{"compound": "Zr₅C₄N", "space_group": "Immm", "system": "(0 1 0)-oriented surface, slab thickness = 4.6 Å", "method": "r²SCAN+SOC", "remark": "doubtful: it includes the strain energy of another functional's geometry", "surface energy [J/m2]": 1.8}
{"compound": "Ca5PdAu4", "system": "(110) film, about 8 Å thick", "method": "HSE06 hybrid DFT", "density of states within about 0.2 eV of the Fermi level [states/eV per atom]": 0.468}
{"compound": "Cs₄HClBr₂", "space_group": "P2/m", "system": "S incorporated on the Br sublattice (site 2 of 2), sublattice concentration 1/8", "method": "r2SCAN meta-GGA", "substitution energy [eV]": 3.1}
{"compound": "MoRu₃Al₂ intermetallic", "space_group": "Cmmm", "method": "r2SCAN meta-GGA", "formation energy [eV/atom]": -0.6}